Simulation summary

r2SCAN gives an O atom (bonded to 4 In; 2.45 Å from the defect) at an O vacancy holding one H (charge +1; as H on metal; the missing O was bonded to 4 In; nearest metals In at 2.0 Å, In at 2.1 Å, In at 2.4 Å, In at 2.4 Å and In at 3.7 Å) in In₂O₃ with an amorphous structure (remark: such values missed their lab check; a learned potential made the glass) a ¹⁷O quadrupole coupling constant (C_Q) of -2.03 MHz and an electric-field-gradient (EFG) asymmetry η of 0.19.

LAK on r2SCAN geometries gives an O atom (bonded to 3 In and 1 Ga; 3.27 Å from the defect) at interstitial H (charge +1; as a hydroxyl; nearest metals Zn at 2.6 Å, Ga at 2.7 Å, In at 2.7 Å, Zn at 2.7 Å and Zn at 2.8 Å) in a-InGaZnO₄ cooled at a rate of 270 × 10¹² K/s (remark: such values missed their lab check; a learned potential made the glass) a ¹⁷O quadrupole coupling constant (C_Q) of 2.19 MHz.

ωB97M-V/SMD//B3LYP-D4 with no outer waters predicts that the substitution step from [NbO(OH)₃(H₂O)₂] + NH₃ to [NbO(NH₃)(OH)₃(H₂O)] + H₂O in water (remark: not checked against measurements, and ωB97M-V/SMD's mean absolute error on binding constants is 8.1 log units) has a log10 equilibrium constant (25 °C) of 3.5 and a standard free energy of reaction (ΔG°_r, 25 °C) of -20.1 kJ mol⁻¹.

DD-r2SCAN predicts that O on N's site in Si2N2O (Cmc21) (in its lowest form at each charge) (remark: not checked against measurements) has a relaxation volume (charge state -1, electron reservoir at the VBM) of 1.6 Å^3, a relaxation volume at charge -1, Fermi level at the bottom of the conduction band of -8.5 Å^3, a strain derivative of the defect formation energy, dE_f/dε, for biaxial tension in the (001) plane, q = -1, E_F at the VBM of -138 meV/% and a strain derivative of the defect formation energy under uniaxial tension along [100], charge state -1, Fermi level at the VBM of -54 meV/%.

r2SCAN ΔSCF gives an O atom (neighbours Ga at 2.01 Å (which has 5 O), In at 2.18 Å (6 O), In at 2.18 Å (5 O), In at 2.19 Å (6 O); 3.07 Å from the defect) at an O vacancy (charge +2; the missing O was bonded to 3 In and 1 Ga; nearest metals Ga at 1.9 Å, In at 2.3 Å, In at 2.5 Å, In at 2.5 Å and In at 3.4 Å) in amorphous ternary oxide containing indium and gallium in a mole ratio of 3 to 1 (remark: not checked against measurements; a learned potential made the glass; includes a lasting rearrangement of the glass; without the cell's charged background, about 0.2 eV higher per unit of positive charge) a ΔE_B(O 1s) with respect to the pristine-film O average of 0.15 eV.

r2SCAN with HSE06 band edges gives Ag at an interstitial site in alpha-aluminum oxide (remark: a lower state may be missing; the guest may have taken a host atom's site; less sure for a partly filled d or f shell; an unsure finite-size correction; the host's gap may be too narrow) an ε(3+/2+) − E_v of 1.87 eV and an E_c − ε(3+/2+) of 6.24 eV.

HSE06 predicts that vacancy-compensated Nd-doped Pca2₁ HfO₂, Nd on 6.25% of cation sites and vacancies on 1.56% of O sites (zero stress, single Hf₃₀Nd₂O₆₃ SQS, single domain, axis 1 ∥ long axis, axis 3 ∥ P (fluorite reference)) (remark: not checked against measurements) has a piezoelectric coefficient d33 of -1.9 pm/V, a piezoelectric coefficient d31 of -4.1 pm/V, a piezoelectric coefficient d32 of -1.7 pm/V, a piezoelectric coefficient d15 of -4.6 pm/V, a piezoelectric coefficient d24 of 5.3 pm/V and a substrate-clamped piezoelectric response d33,f along c of -3.57 pm/V.

r2SCAN gives a free-standing 1.17 nm thick (010) film of NiSi (Pnma) (7 atomic layers) (remark: this method missed its lab check on elements' work functions) a work function of 4.82 eV.

HISS predicts that Co on Hf's site in monoclinic HfO2 (P21/c) (net spin 2 μB at charge +1 and 3 μB at charge 0, in a metastable form at charge 0) (remark: the same atoms are lower as another defect; the spin is unsure; a lower electronic state was found; such values missed their lab check) has a full width at half maximum of the emission band at 0 K for electron capture at charge +1 of 0.61 eV.

LAK + Landauer transport gives ruthenium at the Σ3 (111) coherent twin boundary with a [11̄0] tilt axis in fcc copper (solute in place of Cu, solute density per area 1.51 nm⁻²) (remark: the same calculation in r2SCAN missed its lab check on pure metals' clean boundaries; the solute hardly binds there; the solute's site lies off the boundary plane; may not be converged) an additional specific resistance due to the solute of 0.194 fΩ m², a RA product of 0.220 fΩ m², an average electron reflection coefficient of 19.7 % and a ballistic Landauer conductance per unit area of 0.8952 ×10¹⁵ S/m².

ωB97M-V//ωB97X-D3(BJ) gives gaseous SiH2(OtBu) (name: (tert-butoxo)dihydridosilicon) a Si 3p AO contribution to the excess-electron MO (optimized anion) of 64 %, a Si 3s AO contribution to the excess-electron MO (optimized anion) of 20 %, a H 1s AO contribution to the excess-electron MO (optimized anion) of 10 % and a root-mean-square radius of the excess electron's orbital at the optimized anion geometry of 1.8 Å.

rev-vdW-DF2 predicts that SiHCH₃* → CH₃* + SiH* on Si-terminated IrSi(011) (b < a < c) has a C-Si separation at the saddle point for the dissociating bond of 2.18 Å, an abs(ν_imag) at the TS, rigid slab of 207 1/cm, a net Bader charge of the adsorbate at the transition state of 0.54 e and a zero-point energy contribution to the forward activation barrier of -0.05 eV.

r2SCAN+rVV10//rev-vdW-DF2 gives HN(CH₃)₂ on the (0001) surface of ruthenium (remark: the same calculation in rev-vdW-DF2 missed its lab check on binding energies) a ΔG_ads (harmonic approximation, 200 °C, 10 Pa) of -0.32 eV, a ΔG_ads (harmonic approximation, 300 °C, 10 Pa) of -0.06 eV and a ΔG_ads (harmonic approximation, 400 °C, 10 Pa) of 0.19 eV.

r2SCAN on HSE06 geometries predicts that interstitial C next to interstitial C in cubic diamond (carbon) (charge +1, spin 1/2, about C2h symmetry, nucleus: C with 4 C at 1.52 to 1.65 Å, 2.44 Å from the atom with the most spin, mean of 2 alike) has a net unpaired spin inside the atomic Voronoi polyhedron of 0.009 electrons.

scalar-relativistic MP2 predicts that an isolated pair of neutral Se atoms (lowest electronic state found, head-on collision, by centre-of-mass energy) (remark: not checked against measurements) has an apsis of the collision at 1 eV of 1.712 Å, an apsis of the collision at 3 eV of 1.654 Å, an apsis of the collision at 10 eV of 1.521 Å, an apsis of the collision at 30 eV of 1.329 Å, an apsis of the collision at 100 eV of 1.064 Å and an apsis of the collision at 300 eV of 0.823 Å.

r2SCAN+rVV10 predicts that (cyclopentadienyl)tris(dimethylamido)hafnium adsorbed on a full inhibitor layer of (dimethylamino)trimethylsilane (bound by SiMe3(NMe2) + H* → SiC3H9* + C2H7N; 2.8 per nm²), less one molecule per cell, on amorphous SiO₂ with 4.1 OH per 100 Å² of surface (A = 1.45 nm² per cell) (remark: one patch of a glass that a learned potential made; the slab has a lower form) has a shortest adsorbate–surface H–O distance (H of the adsorbate, O of the surface) of 2.47 Å, a vertical position of the precursor's Hf atom relative to the topmost non-hydrogen atom of the unperturbed layer, positive above of 2.2 Å and a Bader net charge of the adsorbate of 0.02 e.

LC-ωPBE-D3(BJ)/SMD//B3LYP-D4 predicts that the aqueous cleavage of the Si-Si bond of SiH(GeH3)(SiH3)-SiH3 (a cluster model of SiGe) by HF2⁻ (3 further explicit waters, etchant at 1 mol/L, associative path) (remark: this method missed its lab check) has a largest free energy barrier at 25 °C measured from the reactants or any preceding minimum of 137.4 kJ mol⁻¹ and a log10 of the pseudo-first-order Eyring rate constant per bond in s⁻¹ at 25 °C and 1 mol/L etchant of -11.3.

r2SCAN + defect scattering theory predicts that C at an interstitial site in tetragonal dizirconium silicide (I4/mcm) (remark: not checked against measurements) has an average residual resistivity per at.% over crystal directions, dilute limit of 39.0 μΩ cm per at.%, a Δρ_0,a/c in the dilute limit of 51.2 μΩ cm per at.% and a dilute-limit defect resistivity per at.% for current along c of 14.5 μΩ cm per at.%.

RPBE//r2SCAN+rVV10 predicts that the reaction CH3* → CH3(g) (desorption of a radical) at a surface Si atom on otherwise H-covered 4H-SiC(11-20) (a neighbouring C bears H, 1.07 nm² cell) (remark: not checked against measurements) has an energy change on desorption of 3.15 eV.

r2SCAN predicts that a free-standing 1.75 nm thick (110) film of Rh (Fm-3m) (13 atomic layers) (remark: not checked against measurements; magnetic here, unlike the bulk, perhaps spuriously) has an energy per atom relative to the bulk crystal at 0 K of 0.254 eV/atom and a (E − E_bulk)/A at 0 K (A the nominal surface area) of 2.58 J/m².

HSE06 predicts that a Si vacancy in hafnon (hafnium orthosilicate) (charge +1, spin 3/2, about Cs symmetry, nucleus: O with 1 O at 1.31 Å and 2 Hf at 2.21 to 2.84 Å, 6.54 Å from the atom with the most spin) (remark: this charge is never the stable one; a lower, rearranged state exists; the state is in doubt; the ground state is unsure) has a ¹⁷O A-tensor eigenvalue of smallest magnitude of 15.1 MHz, a ¹⁷O principal hyperfine coupling constant (middle by magnitude) of 17.3 MHz, a ¹⁷O principal hyperfine coupling constant (largest in magnitude) of -75.5 MHz and a core-polarization contribution to the ¹⁷O isotropic hyperfine coupling constant of 25.5 MHz.

scalar-relativistic MP2 gives the aluminum–tungsten neutral-atom pair in isolation (lowest electronic state found, head-on collision, vs. center-of-mass energy) (remark: not checked against measurements) an apsis of the collision at 300 eV of 0.784 Å.

ωB97M-V//r2SCAN+rVV10 gives Hf(NO3)4 adsorbed on β-Si₃N₄(0001) slab carrying 6.0 OH and 6.0 NH surface groups per nm² (A = 1.50 nm² per cell) (remark: not checked against measurements; includes a surface proton's move; the slab has a lower form) an E_ads of the molecule (negative = bound) of -1.96 eV.

scalar-relativistic PBE0 predicts that the neon–zirconium neutral-atom pair in isolation (lowest-energy state found, with respect to the isolated atoms) (remark: not checked against measurements) has an interatomic potential energy U(r) at r = 1.8 Å of 2.419 eV, an interatomic potential energy U(r) at r = 2 Å of 1.128 eV, an interatomic potential energy U(r) at r = 2.2 Å of 0.500 eV, an interatomic potential energy U(r) at r = 2.4 Å of 0.241 eV, an interatomic potential energy U(r) at r = 2.6 Å of 0.128 eV and an interatomic potential energy U(r) at r = 2.8 Å of 0.072 eV.